First-principles data

| compound | space group | system | method | remark | result | expt. |
|---|---|---|---|---|---|---|
| orthorhombic Ta3VO10 | Amm2, orthorhombic | - | r2SCAN | - | calculated minimum direct band gap 2.309 eV | - |
| high quartz (silica) | - | - | PBE | - | average electron effective mass 0.51 mₑ | SiO2 (amorphous): electron mass = 0.5 m_e (film, tunnelling effective mass, thermally grown thin oxide, Fowler-Nordheim tunnelling) |
| monoclinic SnTi2O6 | C2, monoclinic | - | r2SCAN | doubtful: it includes the strain energy of another functional's geometry | ΔHf -2.6 eV atom⁻¹ | - |
| Sn2Si5Ge | P3m1 | +1% uniaxial strain along [11-20], other dimensions held | GFN1-xTB (tight binding) | - | elastic strain energy 0.723 meV/atom; σ_uniaxial (tensile > 0) 0.972 GPa | - |